With HSEsol, we obtain for the La4GeSb(001) surface (space group #11) (8.6 Å film) a computed band gap of 0.00 eV.

Calculations on W substituting for V in Y2VIr3 (space group R-3m) (1 in 4) with GGA-PBEsol yield an average DOS within approximately ±0.4 eV of the Fermi level of 0.586 states/eV per atom.

With PET-OMAD-S (machine-learned potential), we obtain for Rh8Al (space group #139) an atomic volume of 13.5 Å³/atom.

With HSE, we obtain for the HfZrPd4In2(11-20) surface (space group #187) (11.2 Å film) a computed band gap of 0.00 eV.

With WC, we obtain for a Sb_Ge center (next to 4 Si) in SiGe (space group #115) (1 in 32) (remark: doubtful: it includes the strain energy of another functional's geometry) an energy of substitution of 0.78 eV.

Calculations on Sr2YAgSe4 (space group #10) with HSE yield a computed band gap of 1.68 eV.

Calculations on the (100) surface of CdHg2STe2 (space group Cmc21) (13.3 Å film) with TASK yield a computed band gap of 1.58 eV.

With HSE, we obtain for a slab model of the (100) surface of YNiSiN (about 7 Å thick (on the ordered crystal's own axes)) a computed band gap of 0.00 eV.

With HSE, we obtain for GaAl2As3 (space group Pmn21) an a of 4.020 Å, a b-axis length of 12.06 Å, a cell length c of 5.678 Å, a crystallographic density Dx of 4.204 g cm⁻³, an average nearest-neighbor distance ⟨dNN⟩ of 2.459 Å and a minimum nearest-neighbour distance of 2.459 Å.

Calculations on Pb2Sn2SeTe3 (space group #12) with PET-MAD-S 1.6 (machine-learned potential) yield a wavenumber of the lowest-lying optical phonon at the Brillouin zone centre (negative if imaginary) of -31.31 cm^-1.

With GGA-PBEsol, we obtain for Ni2Sn (space group #194) an average DOS within approximately ±0.4 eV of the Fermi level of 0.596 states/eV per atom.

With r²SCAN, we obtain for a neutral Vac_Nb center in K3NbSe2Te2 (space group #42) (32-atom cell) a computed width of the largest electronic gap close to EF of 0.535 eV and a computed ε(lowest unoccupied) − ε(highest occupied) of 0.535 eV.

With DFT-LDA, we obtain for an Al_Si center in Ta2RuSi2 (space group #12) (1 in 12) (remark: doubtful: it includes the strain energy of another functional's geometry) an energy of substitution of 1.03 eV.

With GGA-PBEsol, we obtain for the PtPdSi(010) surface (space group #38) (14.9 Å film) an average DOS within approximately ±0.2 eV of the Fermi level of 0.270 states/eV per atom.

With DFT-LDA, we obtain for the Cr4N(010) surface (space group #43) (6.9 Å film) an average DOS within approximately ±0.2 eV of the Fermi level of 1.052 states/eV per atom.

With r²SCAN, we obtain for Cu2ZnSiS3Se (space group #8) an a of 7.520 Å, a b-axis length of 7.457 Å and a cell length c of 6.494 Å.

Calculations on a nanosheet of VCdI4 with HSE yield an electron affinity of 3.87 eV.

Calculations on Co substituting for Zn in ZnO (space group F-43m) (1 in 16) with WC yield a computed width of the largest electronic gap close to EF of 0.438 eV and a computed ε(lowest unoccupied) − ε(highest occupied) of 0.000 eV. Experiment gives undoped ZnO (zinc blende, F-43m) a band gap of 3.27 eV.

With r²SCAN, we obtain for a Cd_Al center in WAl12 (space group #204) (1 in 24) an a of 7.575 Å, an average nearest-neighbor distance at the 11-coordinate dopant site of 2.878 Å and a relative change in volume per atom of 1.444 %.

Calculations on TiVNi2Si3Ge (space group #12) with r²SCAN yield an atomic volume of 12.5 Å³/atom.

Calculations on a neutral Vac_H center (site 2 of 3) in LiH3NI (space group #4) (48-atom cell) with PBEsol+SOC yield a total magnetic moment per cell of 0.992 Bohr magnetons, a largest local magnetic moment (spin contribution) of 0.574 Bohr magnetons and a largest absolute orbital contribution to an atom's magnetic moment of 0.009 Bohr magnetons.

With GGA-PBEsol, we obtain for a Ca_Sr center in Sr2Au3Al6 (space group #157) (1 in 6) an average DOS within approximately ±0.4 eV of the Fermi level of 0.413 states/eV per atom.

With r²SCAN, we obtain for a N_O center (next to 2 Cu) in Ba2CuO3 (space group #71) (1 in 15) an energy of substitution of 4.27 eV.

With HSE, we obtain for a neutral Vac_Pd center (next to 8 Pd and 4 Te) in TaPd6Te (space group #123) (32-atom cell) an average DOS within approximately ±0.4 eV of the Fermi level of 0.349 states/eV per atom.